## monoclinic gallia, sulfur-for-oxygen substitution (S_O), 3-fold O site (2 Ga_oct neighbors), q = 0, n_def = 1e20 cm⁻³, isotropic average
HSE06 (partly with r²SCAN force constants) + T-matrix and Boltzmann transport results
remark: the same calculation in r2SCAN missed its lab check
lattice thermal conductivity (LTC) at T = 200 K: 24.5 W m⁻¹ K⁻¹
lattice thermal conductivity (LTC) at T = 400 K: 11.1 W m⁻¹ K⁻¹
lattice thermal conductivity (LTC) at T = 600 K: 7.30 W m⁻¹ K⁻¹

## single Ir adatom on bare CoSi2(111), ending in a Si-Co-Si trilayer
r²SCAN+rVV10 results
adatom–Co bond length (shortest) at the lowest-barrier diffusion transition state: 2.32 Å
transition-state height above the clean surface's topmost atom, for the lowest-barrier hop: 1.39 Å
atoms-in-molecules (AIM) charge at the saddle point of the minimum-barrier hop: -1.01 e
size of the adatom's Hirshfeld spin moment at the activated state of the easiest hop: 0.65 μ_B

## the reaction Ti(N(CH3)2)3Cp(g) + 2 [AlCl3]2(g) + 13/2 H2(g) → Al3Ti(s) + AlHCl2(g) + 3 CH3NCH2(g) + 5/2 C2H4(g) + 10 HCl(g)
ωB97M-V with measured sublimation enthalpies and rev-vdW-DF2's formation energy of the solid results
remark: this method missed its lab check
enthalpy of reaction at 298 K: 16.67 eV

## low-density amorphous InGaZnO4 (5.24 g/cm³), O atom (of a hydroxyl; neighbours In at 2.14 Å (which has 6 O), In at 2.17 Å (5 O); H at 0.967 Å; 0.97 Å from the defect) at interstitial H (charge +1; as a hydroxyl; nearest metals In at 2.6 Å, In at 2.7 Å, Ga at 3.0 Å, Ga at 3.1 Å and Zn at 3.1 Å)
r²SCAN ΔSCF results
remark: a learned potential made the glass; without the cell's charged background, about 0.2 eV higher per unit of positive charge
E_B(O 1s) − ⟨E_B(O 1s, defect-free film)⟩: 1.17 eV

## a 3-atom Ru cluster on TiN(111), with a full layer of NH in the places of the next N, lowest flat-lying form
r²SCAN+rVV10 results
remark: its magnetic state differs between methods; an idealized termination; the flat form isn't level
shortest Ru-Ru internuclear distance in the cluster: 2.24 Å
distance to the nearest surface N atom: 2.01 Å
net Bader charge of the cluster: 0.63 e
net spin magnetisation of the cluster by Hirshfeld partitioning: 4.2 μ_B
cluster–support adhesion energy, E_adh (gas-phase cluster fixed in the adsorbed geometry as reference, positive for binding): 3.26 eV

## AlI3 adsorbed on (110)-oriented, Al/Ir-terminated IrAl after prior adsorption of 7.8 Cl atoms per nm², slab area 1.02 × 10⁻¹⁴ cm² per cell
rev-vdW-DF2 results
remark: the layer rearranges into a higher form than its reference, and a lower one may exist
Bader net charge Q_ads: 0.48 e
ΔΦ (after minus before adsorption): 0.53 eV
highest adsorbate normal-mode frequency (harmonic approximation): 387 cm-1

## α-cristobalite SiO2(101) with 4.9 single silanols per nm², reaction O-Hf(C5H5)(NMe2)2* + HCOOH → O-Hf(C5H5)(NMe2)(O2CH)* + HNMe2 (co-reactant's ligand exchange; following O-H* + HfCp(NMe2)3 → O-Hf(C5H5)(NMe2)2* + HNMe2; the grafted Hf is bonded to one O of the surface), 1.63 nm² cell
transition-state theory on ωB97M-V//r²SCAN+rVV10 results
remark: r2SCAN+rVV10 missed its lab check on barriers
lg(k/s⁻¹), adsorbed state → TS, at 400 °C: 11.6

## Σ37 (743)[-111] symmetric tilt grain boundary in CsCl-type RuAl
r²SCAN results
remark: may depend on the cell's size
distance from the centre of the largest interstitial void to the nearest atomic nucleus: 1.92 Å

## surface step Al(C2H5)2* + CuCl* → Al(C2H5)2Cl* + Cu* on the aluminum-terminated (001) face of θ-CuAl2
harmonic transition-state theory on RPBE//rev-vdW-DF2 results
remark: the surface itself rearranges
300 °C reverse rate constant per site at unit coverages, log10(k/s⁻¹): 5.8

## dissociation of adsorbed CCHCHCHCHCC into adsorbed CCHCHCCHCC and H on Mo(110)
harmonic transition-state theory on RPBE//rev-vdW-DF2 results
log10 of the rate constant of the forward reaction in s⁻¹ at 200 °C: 7.7
log10 of the rate constant of the forward reaction in s⁻¹ at 300 °C: 8.8
log10 of the rate constant of the forward reaction in s⁻¹ at 400 °C: 9.5
300 °C reverse rate constant per site at unit coverages, log10(k/s⁻¹): 5.5

## gas-phase reaction Sn(SiH3)Cl3 → SnCl3 + SiH3
a collision-limit estimate on CCSD(T)//PBE0-D3(BJ) results
remark: not checked against measurements
log10 k_∞ (s⁻¹), upper bound, 200 °C: -11.4
log10 k_∞ (s⁻¹), upper bound, 300 °C: -6.2
log10 k_∞ (s⁻¹), upper bound, 400 °C: -2.6

## gas-phase abstraction Ru(PhEt)(chd) + OH → Ru(cyclo[C(CH2CH2)CHCHCHCHCH])(chd) + H2O, PhEt: ethylbenzene, chd: 1,3-cyclohexadiene
ωB97M-V//ωB97X-D3(BJ) results
Eckart tunneling coefficient of the highest-lying transition state at 100 °C: 1
Eckart tunneling coefficient of the highest-lying transition state at 200 °C: 1
Eckart tunneling coefficient of the highest-lying transition state at 300 °C: 1
Eckart tunneling coefficient of the highest-lying transition state at 400 °C: 1

## rutile GeO2 [P42/mnm], Cl on O's site, charge +1
r²SCAN results
remark: rough, as an atom is too loosely held to be harmonic
spring constant along the Cl–Ge axis for each of the 3 nearest Ge atoms: 10.1 eV/Å²

## reactant complex of the gas-phase reaction Al(CH3CH(CH3)O)(CH3)2 + SiCl(OSiH3)3 → Al(CH3)2Cl + Si(OSiH3)3(OCH(CH3)2), singlet; second reactant: a molecular model of a chloride; surface modeled: silica
ωB97X-D3(BJ) results
entropy relative to the separated reactants at 298 K and 1 bar: -266.9 J/(mol K)
aluminum–oxygen interatomic distance for the additional bond joining the reactants: 1.88 Å
Mayer bond order of the additional Al–O bond between the two reactants: 0.57
net charge of the first reactant fragment from Hirshfeld population analysis: 0.09 e

## EtCp adsorbed on Ru(10-11)
rev-vdW-DF2 results
Bader net charge Q_ads: -0.57 e
adsorbate-induced work function change, one adsorbate per 0.93 nm²: -1.13 eV
highest adsorbate normal-mode frequency (harmonic approximation): 3054 cm-1

## reaction tmm* → CH2C(CH)CH2* + H* on N-terminated ε-TaN(10-11), tmm: trimethylenemethane
RPBE//rev-vdW-DF2 results
activation energy (E_a) relative to the adsorbed reactant state: 0.95 eV

## the reaction CH3N* → CH2N* + H* on Si-terminated C54-TiSi2(111)
harmonic transition-state theory on rev-vdW-DF2 results
remark: this method missed its lab check on barriers
log10 of the rate constant of the forward reaction in s⁻¹ at 200 °C: 2.2
log10 of the rate constant of the forward reaction in s⁻¹ at 300 °C: 4.0
log10 of the rate constant of the forward reaction in s⁻¹ at 400 °C: 5.3
300 °C reverse rate constant per site at unit coverages, log10(k/s⁻¹): 8.7

## gas-phase reaction FeI2 → FeI + I
ωB97M-V//PBE0-D3(BJ) results
remark: unsure, as CCSD(T) disagrees; a ground state's spin is unsure
bond dissociation enthalpy, ΔH_298: 301.5 kJ mol⁻¹
ΔG_rxn at 298 K and 1 bar: 265 kJ mol⁻¹
ΔG_rxn at 500 K and 1 bar: 238 kJ mol⁻¹
ΔG_rxn at 700 K and 1 bar: 211 kJ mol⁻¹

## a-SiCN:H with 39 at.% H (modeled as Si36N22C28H54), reaction Si-N + H2S → Si-SH + H-N of one molecule with one Si-N bond, for cleavage of one typical 1.81 Å bond between the Si under attack (bound to 1 H, 1 N, 2 C) and the departing N (bound to 3 Si, at 109° and 123° to that bond)
rev-vdW-DF2 on r²SCAN+rVV10 geometries results
remark: barely checked against measurements; the glass is a bond-switching model; probably about 0.2 eV too low, to judge by coupled cluster on molecules; includes a lasting rearrangement of the glass
energy of the transition state with respect to the separated reactants (free molecule and glass): 1.15 eV

## monoclinic hafnium dioxide, sodium-for-hafnium substitution (Na_Hf), total spin moment of 0 μB in the -1 charge state and 1 μB in the -2 charge state
HISS + one-dimensional multiphonon theory with HSE06 coupling results
remark: one charge is never the lowest (negative U); the carrier changes its orbital on the way; one vibration describes it poorly; from an extrapolated curve; such values missed their lab check badly, and real capture can be far faster
direct non-radiative multiphonon capture cross-section for electrons at 300 K, defect initially in charge state -1: 2e-17 cm²

## gallium-doped 4H-SiC (P6_3mc) with [Ga_C] = 7.6×10²⁰ cm⁻³ (1.56% of that sublattice), periodically repeated neutral dopants, h site coordinated by 4 Si, r2SCAN lattice constants of the pristine host, site symmetry 3m, no SOC
HSE06 on r²SCAN geometries results
remark: not checked against measurements; another form is close in energy, and other methods may prefer it
Ga contribution to the conduction band minimum: 1.8 %
conduction band edge spin splitting (minority minus majority): 0.006 eV

## breaking of the Si-N bond of the SiN_x model cluster Si(NH2)3-NHSiF3 by the HF/H3O⁺ pair in water, 3 extra explicit H2O, [preassociated etchant] = 1 M, associative mechanism
PBE0-D3(BJ)/SMD//B3LYP-D4 results
remark: this method missed its lab check; the change with temperature is unreliable; probably overstates the barrier, as another protonated group would leave first; ωB97M-V's Si-N barriers are far below those from measured etch rates
per-bond log10 TST rate (rate in s⁻¹) for 1 M preassociated etchant at T = 80 °C: 0.9

## gas-phase reaction GaMe2(iBu) → GaMe2 + iBu
a collision-limit estimate on PBE0-D3(BJ) results
remark: not checked against measurements
log10 k_∞ (s⁻¹), upper bound, 200 °C: -12.6
log10 k_∞ (s⁻¹), upper bound, 300 °C: -7.0
log10 k_∞ (s⁻¹), upper bound, 400 °C: -3.1

## gaseous SiF2(NHtBu), name: (tert-butylamido)difluorosilicon
ωB97X-D3(BJ) results
zero-point energy: 3.955 eV